Simulation summary

With rev-vdW-DF2, we obtain for the PH2/Rh(211) adsorption system (remark: some starts fell apart, so it may be short-lived) a q_Bader(ads) of 0.13 e, a work-function difference between the surface with and without the adsorbate, one adsorbate per 1.07 nm² of -0.25 eV and a highest harmonic vibrational frequency of the adsorbate of 2328 1/cm.
With rev-vdW-DF2, we obtain for the CH2CC/Ru(10-15) adsorption system a q_Bader(ads) of -0.81 e, a work-function difference between the surface with and without the adsorbate, one adsorbate per 1.35 nm² of -0.09 eV and a highest harmonic vibrational frequency of the adsorbate of 3075 1/cm.
With rev-vdW-DF2, we obtain for Sc(CH3NCH2)(N(CH3)2)2 adsorbed on Sc/Si-terminated ScSi(010) (axes c < a < b) (remark: the program warned about an electronic state) a q_Bader(ads) of -1.11 e, a work-function difference between the surface with and without the adsorbate, one adsorbate per 1.6 nm² of -0.08 eV and a highest harmonic vibrational frequency of the adsorbate of 3017 1/cm.
Calculations on cyclo[C(CH2CH3)CH2CH2CHCH] adsorbed on Ir(211) with rev-vdW-DF2 yield a q_Bader(ads) of -0.03 e, a work-function difference between the surface with and without the adsorbate, one adsorbate per 1.09 nm² of -0.99 eV and a highest harmonic vibrational frequency of the adsorbate of 3066 1/cm.
Calculations on C2H4 on Si(111) terminated by one CH3 group per surface Si atom (molecularly adsorbed at 0.87 per nm²) with r2SCAN+rVV10 (remark: at best metastable, as a reacted form is lower in r2SCAN+rVV10) yield a total Bader charge summed over the adsorbate atoms, net of nuclear charge of 0.00 e and a change in vacuum level on adsorption of -0.01 eV.
With rev-vdW-DF2, we obtain for SiHCl3 adsorbed on the Si-terminated CoSi2(111) surface pre-covered by 9.0 Cl nm⁻² (in-plane cell area 1.12 nm²) (remark: the surface itself rearranges; may include a further rebuilding of the surface) a q_Bader(ads) of 0.01 e, a ΔΦ (after minus before adsorption) of -0.25 eV and a highest harmonic vibrational frequency of the adsorbate of 2234 1/cm.
With rev-vdW-DF2, we obtain for Mo(C6H6) on O-precovered Mo(110) (8.0 O/nm²) (in-plane cell area 1.12 nm²) a q_Bader(ads) of 0.57 e, a ΔΦ (after minus before adsorption) of -1.12 eV and a highest harmonic vibrational frequency of the adsorbate of 3128 1/cm.
Calculations on Me2AlCl on bare ZrN(100) (molecularly adsorbed at 0.73 per nm²) with r2SCAN+rVV10 yield a total Bader charge summed over the adsorbate atoms, net of nuclear charge of -0.05 e and a change in surface work function due to the adsorbate of 0.32 eV.
With r2SCAN+rVV10, we obtain for ClF3 on Si-CH3-terminated α-cristobalite SiO2(101) (4.9 Si-CH3 per nm²) (molecularly adsorbed at 0.61 per nm²) (remark: at best metastable, as a reacted form is lower in r2SCAN+rVV10) a total Bader charge summed over the adsorbate atoms, net of nuclear charge of -0.10 e and a change in vacuum level on adsorption of 0.26 eV.
With rev-vdW-DF2, we obtain for Al(CH3)2Cl2 adsorbed on the Al-terminated Al3Ti(110) surface a q_Bader(ads) of -0.94 e, a work-function difference between the surface with and without the adsorbate, one adsorbate per 1.4 nm² of 0.23 eV and a highest harmonic vibrational frequency of the adsorbate of 3014 1/cm.
Calculations on pyridine adsorbed on fluorinated monoclinic HfO2(001), with 7.6 bridging F per nm² (molecularly adsorbed at 0.95 per nm²) with r2SCAN+rVV10 (remark: one of several forms of this termination; the surface is metastable, as it has a lower form) yield a total Bader charge summed over the adsorbate atoms, net of nuclear charge of 0.12 e and a change in vacuum level on adsorption of -1.30 eV.
With rev-vdW-DF2, we obtain for CCC adsorbed on the Ni/Si-terminated NiSi(111) surface a q_Bader(ads) of -3.10 e, a work-function difference between the surface with and without the adsorbate, one adsorbate per 1.16 nm² of 0.02 eV and a highest harmonic vibrational frequency of the adsorbate of 1223 1/cm.
With rev-vdW-DF2, we obtain for cyclo[C(CHCH3)CHCHCHCH] adsorbed on Al-terminated RuAl(100) precovered with 7.4 Al per nm² (1.07 nm² cell) (remark: an adsorbed state may be short-lived) a q_Bader(ads) of -1.55 e, a ΔΦ (after minus before adsorption) of -0.37 eV and a highest harmonic vibrational frequency of the adsorbate of 3130 1/cm.
With r2SCAN+rVV10, we obtain for TiCl4 adsorbed on bare hexagonal La2O3(0001) (coverage 0.83 per nm², intact) a total Bader charge summed over the adsorbate atoms, net of nuclear charge of -0.47 e and a change in vacuum level on adsorption of 0.98 eV.
Calculations on HF adsorbed on GaN(10-10) carrying a single OH on every top-layer Ga and a single H on every top-layer N (molecularly adsorbed at 1.01 per nm²) with r2SCAN+rVV10 yield a total Bader charge summed over the adsorbate atoms, net of nuclear charge of -0.09 e and a change in vacuum level on adsorption of 0.29 eV.
With rev-vdW-DF2, we obtain for cyclo[CH2CH2CHCHCH] adsorbed on Al-terminated θ-CuAl2(001) a q_Bader(ads) of -1.96 e, a work-function difference between the surface with and without the adsorbate, one adsorbate per 1.46 nm² of 0.01 eV and a highest harmonic vibrational frequency of the adsorbate of 2964 1/cm.
Calculations on Ti(OiPr)4 adsorbed on TiN(111), with a full layer of O in the places of the next N, and H on one O in three (coverage 0.62 per nm², intact) with r2SCAN+rVV10 (remark: an idealized termination) yield a total Bader charge summed over the adsorbate atoms, net of nuclear charge of 0.09 e and a change in surface work function due to the adsorbate of -0.52 eV.
With r2SCAN+rVV10, we obtain for HfCp2Cl2 adsorbed on bare β-Mo2N(001) (coverage 0.69 per nm², intact) (remark: the surface is metastable, as it has a lower form; at best metastable, as a reacted form is lower in r2SCAN+rVV10) a total Bader charge summed over the adsorbate atoms, net of nuclear charge of -0.57 e and a change in surface work function due to the adsorbate of -0.72 eV.
Calculations on the SiH/W(110) adsorption system with rev-vdW-DF2 yield a q_Bader(ads) of -0.29 e, a work-function difference between the surface with and without the adsorbate, one adsorbate per 1.14 nm² of -0.03 eV and a highest harmonic vibrational frequency of the adsorbate of 2103 1/cm.
With r2SCAN+rVV10, we obtain for adsorbed NH3 on clean MgO(100) (molecularly adsorbed at 0.71 per nm²) a total Bader charge summed over the adsorbate atoms, net of nuclear charge of 0.00 e and a change in vacuum level on adsorption of -0.49 eV.
Calculations on CH3N(CH3)CH2CHN(CH2)CH2 adsorbed on the Si-terminated NiSi2(111) surface with rev-vdW-DF2 yield a q_Bader(ads) of -1.33 e, a work-function difference between the surface with and without the adsorbate, one adsorbate per 1.15 nm² of -0.82 eV and a highest harmonic vibrational frequency of the adsorbate of 3017 1/cm.
Calculations on BuSH adsorbed on a free monolayer of MoS2 (molecularly adsorbed at 0.72 per nm²) with r2SCAN+rVV10 yield a total Bader charge summed over the adsorbate atoms, net of nuclear charge of 0.01 e and a change in vacuum level on adsorption of 0.03 eV.
Calculations on Me2AlCl on bare TaC(100) (molecularly adsorbed at 0.78 per nm²) with r2SCAN+rVV10 yield a total Bader charge summed over the adsorbate atoms, net of nuclear charge of 0.06 e and a change in surface work function due to the adsorbate of 0.13 eV.
Calculations on SbMe3 adsorbed on bare Cu(111) (coverage 1.14 per nm², intact) with r2SCAN+rVV10 yield a total Bader charge summed over the adsorbate atoms, net of nuclear charge of 0.28 e and a change in surface work function due to the adsorbate of -1.24 eV.